- atomic H adlayer on Rh(211), 1.07 nm² surface supercell: RPBE//rev-vdW-DF2 (remark: lies above a mixture of thinner and denser layers in rev-vdW-DF2) mean energy of formation per adsorbate from H₂(g) at 15.0 per nm² -0.31 eV
- bare W(110) surface, tris(dimethylamino)silane adsorbed on a full inhibitor layer of butanethiol (bound by BuSH → C4H9* + S* + ½ H2; 2.7 per nm²), less one molecule per cell,, 1.48 nm² surface unit cell, gas-phase pressure of 10 Pa: transition-state theory on rev-vdW-DF2//r²SCAN+rVV10 (remark: not checked against measurements; with estimated vibrations) log10 of the equilibrium site occupancy (fraction of sites) by the intact molecule at 250 °C, neglecting reactions -7.2
- methylated a-SiO₂ (SiOCH model) with 2.8 Si-CH₃ and 1.4 OH per nm², reaction Ru(tmm)(CO)3 → Ru(tmm)(CO)2* + CO (Ru(tmm)(CO)3 = tricarbonyl(trimethylenemethane)ruthenium) at a full inhibitor layer of butyltrihydroxysilane (bound by Si(nBu)(OH)3 → SiC4H11O3* + H*; 2.8 per nm²), 1.45 nm² surface unit cell, gas-phase pressure of 10 Pa: transition-state theory on HSE06-D3(BJ)//r²SCAN+rVV10 (remark: not checked against measurements; a surface atom is drawn up, over an unknown barrier; an unconfirmed saddle; one patch of a glass that a learned potential made; the slab may have a lower form; with estimated vibrations) log10 of the first-order rate constant for reaction of the adsorbed species, in s⁻¹, at 250 °C -7.7
- process CH₃C(O)OOH + SiH(GeH₃)₂(SiH₃) → CH₃COOH + SiH(GeH₃)₂(OSiH₃) in the aqueous phase, pure water as a continuum only, non-dissociated solutes at 1 mol/L: PBE0-D3(BJ)/SMD//B3LYP-D4 (remark: checked against only a few measurements) reaction free energy at 25 °C -455.3 kJ/mol
- otherwise H-covered Si(111), band of the antisymmetric Si-H stretch of SiH3 bonded to Si (2 modes per cell) at the reacting site after the step SiH4(g) → SiH3* + H* (at two neighbouring top atoms (bare Si and bare Si)), 1.2 nm² cell: rev-vdW-DF2 (remark: the product may have lower forms) avg. bond length (stretching bonds) 1.497 Å
- the gas-phase reaction Al(CH2SiMe3)Cl2 → AlCl2 + CH2SiMe3: ωB97M(2)//PBE0-D3(BJ) (remark: not checked against measurements) ΔH_diss(298 K) of the bond 362.1 kJ/mol
- rutile-structured TiO₂ with Ti-site co-substitution of 1 Al and 1 Ta per 8-f.u. supercell, (110) film, biaxial strain η = 0%, minimum-energy configuration among those sampled, Cm space group, ideal rutile coordinates with a ≤ b, single domain, strain-clamped, at 0 K: LDA (remark: the same calculation in r2SCAN+rVV10 missed its lab check; for one orientation of the dopants; seems to include a switch that may be irreversible; the cell is polar, so this may be a frozen ferroelectric's response; r2SCAN+rVV10 missed a lab check of how strain shifts anatase's soft mode; undoped rutile TiO2 comes out much too soft) through-thickness polarization induced by a 1 MV/cm field (polarity with the stronger response) 21.26 μC/cm2, stored energy density at an out-of-plane field of 1 MV/cm in the softer direction 5.76 J/cm³
- reaction Sc(CH3CH(CH2)CH3)Cp2* → ScCp2* + CH3CH(CH2)CH3* on Al/Sc-terminated Al3Sc(111): r²SCAN+rVV10//rev-vdW-DF2 (remark: this method puts whole depositions too far uphill; a pose with a barely broken bond is lower) energy of reaction with all species adsorbed separately -0.67 eV
- wurtzite-type ZnO with cadmium substituted on 33.3% of the cation sites, σ = 0, single SQS configuration, Zn₃₂Cd₁₆O₄₈: r2SCAN (remark: not checked against measurements) electromechanical coupling factor kt² 10.5 %
- amorphous phase of InGaZnO₄ (3 K/ps quench), O atom (bonded to 2 Ga and 1 Zn; 2.65 Å from the defect) at interstitial H (charge +1; as a hydroxyl; nearest metals Ga at 2.4 Å, In at 2.6 Å, Zn at 2.7 Å, Zn at 2.7 Å and Ga at 2.9 Å): r2SCAN (remark: such values missed their lab check; a learned potential made the glass) C_Q(¹⁷O) 4.86 MHz, asymmetry parameter of the nuclear quadrupole interaction 0.28
- amorphous In-Ga-Zn oxide (In:Ga:Zn = 2:1:1), O atom (bonded to 3 In and 1 Ga; 2.48 Å from the defect) at an O vacancy holding one H (charge -1; as H on metal; the missing O was bonded to 3 In and 1 Zn; nearest metals Ga at 1.6 Å, In at 1.7 Å, In at 2.4 Å, Zn at 3.0 Å and In at 3.6 Å): HSE06 on r²SCAN geometries (remark: such values missed their lab check; a learned potential made the glass; metals trap two of the electrons, and in HSE06 such forms are almost never as stable as charge +1) C_Q(¹⁷O) 3.63 MHz
- InMe3 adsorbed on Si0.5Ge0.5(100), with OH on each dimer's Si and H on its Ge, on alternate sides of the row, coverage 0.82 per nm², intact: r²SCAN+rVV10 (remark: one random arrangement of the alloy; at best metastable, as a reacted form is lower in r2SCAN+rVV10) q_ads (Bader, net) 0.00 e, ΔE_vac on adsorption 0.26 eV
- TiF₂* → TiF* + F* on the Si/Ti-terminated C54-TiSi₂(131) surface (lattice parameters a < b < c): rev-vdW-DF2 (remark: this method puts whole depositions too far uphill) energy of reaction with all species adsorbed separately 0.96 eV
- amorphous HfO₂ film surface with an areal OH density of 6.7/nm², reaction C4H9S* + H* → BuSH at a full inhibitor layer of butanethiol (bound by BuSH + OH* → C4H9S* + H2O; 3.3 per nm²), 1.19 nm² surface unit cell: transition-state theory on HSE06-D3(BJ)//r²SCAN+rVV10 (remark: r2SCAN+rVV10 missed its lab check on layers' densities and losses; one patch of a glass that a learned potential made) Arrhenius activation energy in the forward direction at 250 °C 0.96 eV, log10 of the forward rate constant in s⁻¹ at 250 °C 3.4, log10 of the backward rate constant (s⁻¹) at 250 °C 12.6, E_a,des of the gaseous product at 250 °C (Arrhenius) 1.45 eV, log10 k in s⁻¹ for the product desorption step at 250 °C 3.7
- Er-doped monoclinic HfO₂ (P21/c) with Er on 12.5% of cation sites and charge-compensating vacancies on 3.12% of O sites, σ = 0, single SQS configuration, Hf₂₈Er₄O₆₂: r2SCAN direction-averaged clamped-strain static permittivity 17.4, minimum principal value of the static relative permittivity tensor at fixed strain 15.1, ε_2^S (static, ε_1^S ≤ ε_2^S ≤ ε_3^S, principal values) 17.8, highest principal static relative permittivity at constant strain 19.3
- alpha-Al₂O₃ in No. 167, Cl_{O}–V_{O}, ground-state structure at each charge state q: DD-r²SCAN (remark: not checked against measurements) trace of the relaxation volume tensor for q = +1, E_F at the VBM 10.2 Å3, defect relaxation volume in charge state +1 at E_F = E_CBM 18.2 Å3, rate of change of the formation energy with equibiaxial tensile strain in (001), charge +1, Fermi level at the top of the valence band -195 meV/%, strain derivative of the defect formation energy for uniaxial stress along [100] (tensile strain positive), charge state +1, E_F at the VBM, minimum over defect orientations -89 meV/%, max ∂E_form/∂ε for [100] uniaxial stress, tension positive, maximum taken over orientations, charge state q = +1, ε_F = VBM -34 meV/%
- the gas-phase dissociation AlH3(NHMe2) → AlH3 + HNMe2: PBE0-D3(BJ)//ωB97X-D3(BJ) (remark: not checked against measurements) bond strength (BDE, 0 K) 1.37 eV
- transition state of the gas-phase protolysis Ru(EtCp)(dmpd) + N2H4 → Ru(NH2NH)(EtCp) + Hdmpd, singlet path; Hdmpd: 2,4-dimethyl-1,3-pentadiene, dmpd: 2,4-dimethylpentadienyl: ωB97X-D3(BJ) imaginary frequency magnitude 1087 1/cm, Hirshfeld group charge Q of the atoms originating from the first reactant 0.07 e
- clean W(110) vs. amorphous SiO₂ with 4.1 OH/nm², initial uptake of tricarbonyl(trimethylenemethane)ruthenium after the inhibitor butanal (100 Pa; a full layer wherever it stays), partial pressure of the precursor: 10 Pa: transition-state theory on rev-vdW-DF2//r²SCAN+rVV10 (no better than guessing on published processes) (remark: this method missed its lab check on sticking probabilities; first steps on ideal surfaces, not a film's selectivity; one patch of a glass that a learned potential made; the limits are for a further step that takes 1 s or no time; the reference surface relaxed to a lower form; the slab has a lower form; this approach missed its lab check on selectivity; uptake on W(110) is rough) lower limit of log10 r_uptake(W(110)) − log10 r_uptake(SiO₂) at 250 °C -12.5, lower limit of log10 r_uptake(W(110)) − log10 r_uptake(SiO₂) at 350 °C -12.9, upper limit of the log10 uptake-rate ratio W(110)/SiO₂ at 250 °C -6.8, upper limit of the log10 uptake-rate ratio W(110)/SiO₂ at 350 °C -3.9
- wurtzite AlN(0001) sandwiched between short-circuited Mo-terminated MoN(0001) electrodes, 8 cation planes thick, NiAs-type MoN strained to fit the film, abrupt single-domain model, at the interface that the polarization points toward: r²SCAN+rVV10 (remark: not checked against measurements) interplanar distance from the film's interfacial cation layer to the nearest electrode plane 2.64 Å, out-of-plane buckling of the electrode's atomic layer adjacent to the film 0.17 Å, total Bader charge in the interface-side half of the electrode slab -3.79 e/nm², average Bader charge of the film's outermost N atoms -2.40 e, maximum height of the film's N atoms above its outermost cation plane -0.63 Å
- the reaction Si2H6* + Cl* → SiH3SiH2* + HCl* on Si-terminated Mo3Si(110): optB88-vdW//rev-vdW-DF2 (remark: the same calculation in rev-vdW-DF2 missed its lab check; an adsorbate has partly split) activation energy E_a (reference: reactants adsorbed separately) 0.59 eV
- gaseous GaCl3(NCMe), name: (acetonitrile)trichlorogallium: ωB97X-D3(BJ) central atom–ligand distance d(Ga–Cl) 2.144 Å, interatomic distance d(Ga-N) 2.072 Å, angle subtended at Ga by two Cl atoms 117 deg, Cl–Ga–N interatomic angle 101 deg
- an adlayer of CHC on Si-terminated Mo5Si3(110), 1.01 nm² cell: r²SCAN+rVV10//rev-vdW-DF2 (remark: not checked against measurements) average formation energy per adsorbate at a coverage of 1.0 nm⁻², relative to gas-phase CH₄ and H₂ 3.08 eV, average formation energy per adsorbate at a coverage of 3.0 nm⁻², relative to gas-phase CH₄ and H₂ 3.27 eV, average formation energy per adsorbate at a coverage of 4.0 nm⁻², relative to gas-phase CH₄ and H₂ 3.42 eV
- the gas-phase dissociative electron attachment e⁻ + Nb(NtBu)F2 → Nb(NtBu)F + F⁻: B2GP-PLYP-D3(BJ)//ωB97X-D3(BJ) (remark: not checked against measurements) thermochemical threshold at 0 K 3.09 eV
- the reaction Ta(NH)Br3* + H* → Ta(NH)Br2* + HBr* on N-terminated ε-TaN(10-11): r²SCAN+rVV10//rev-vdW-DF2 (remark: this method puts whole depositions too far uphill) energy of reaction with all species adsorbed separately 1.70 eV
- bare TiN(100), surface Ti atom (bonded to 5 N, and to F of the adsorbate; 0.1 Å above the adsorbate-free surface's top heavy atom) beside reacted hexafluoroacetylacetone (enol) (split into C5H2F5O2 (on Ti) and F (on Ti)), coverage 0.86 per nm²: r²SCAN ΔSCF on r²SCAN+rVV10 geometries (remark: its lab check passed, but had no case like this; other products may be lower) Ti 2p3/2 binding energy shift relative to the substrate peak 0.89 eV, Ti 2p3/2 core-level shift excluding final-state screening, relative to the same line of the substrate 0.85 eV, final-state relaxation term in BE(Ti 2p3/2) − BE(substrate Ti 2p3/2) 0.04 eV
- isolated neutral Al–Tl atom pair, most stable electronic state found, plus sign indicates excess positive charge on the Tl side: scalar-relativistic r²SCAN permanent dipole moment (PDM) at R = 0.6 Å 2.23 D, permanent dipole moment (PDM) at R = 0.7 Å 2.55 D, permanent dipole moment (PDM) at R = 0.8 Å 1.43 D, permanent dipole moment (PDM) at R = 0.9 Å 1.08 D, permanent dipole moment (PDM) at R = 1 Å -0.51 D, permanent dipole moment (PDM) at R = 1.1 Å -0.11 D
- the reaction CH3CCHC(CH3)O* → CH3CCHCCH3* + O* on Al/Rh-terminated RhAl(110): rev-vdW-DF2 (remark: not checked against measurements) energy of reaction with all species adsorbed separately -0.31 eV
- decomposition of adsorbed CH₂C(O)CC(CH)O to adsorbed CH₂C(O)CCO and adsorbed CH on the Ir(211) surface: optB88-vdW//rev-vdW-DF2 (remark: the same calculation in rev-vdW-DF2 missed its lab check) energy barrier for the surface reaction from the adsorbed initial state 1.35 eV
- aqueous conversion of [WO2(HPO4)(OH)(H2O)2]⁻ (octahedral, singlet, ligand bound by 1 phosphoryl O, protonated at phosphoryl O) to [WO2(HPO4)(OH)(H2O)]⁻ (octahedral, singlet, ligand bound by 2 phosphoryl O, protonated at phosphoryl O), balanced by liquid water; ligand, in any protonation state: phosphate: ωB97M-V/SMD//B3LYP-D4 with 12 explicit outer waters and a learned potential's vibrations (remark: not checked against measurements; unsure by about 10 kJ/mol) ΔG°(25 °C) 6.0 kJ/mol
- the reaction AlH2(N(CH3)2)* → AlH(N(CH3)2)* + H* on Al/Ir-terminated IrAl(110): RPBE//rev-vdW-DF2 (remark: a bond is so stretched that an adsorbate may be little more than its pieces) energy barrier for the surface reaction from the adsorbed initial state 0.13 eV
- a Ge dangling bond (backed by two Si and one Ge) near the interface of SiO2 on relaxed Si0.5Ge0.5(001), 0.9 Å into the Si0.5Ge0.5 from interface 1, total charge 0, reaction: Ge• + H2 → Ge-H + H: r²SCAN+rVV10 (remark: one path at one site in one model; the released atom ends up bonded, not free; the same calculation in HSE06 missed its lab check) E_IS relative to neutral DB + H₂(g) -0.10 eV, transition-state energy relative to the isolated neutral dangling bond and gas-phase H₂ 1.26 eV, energy change from the isolated neutral dangling bond and gaseous H₂ to the final state 0.09 eV, ΔE(∞), reactants and products each at infinite separation 1.33 eV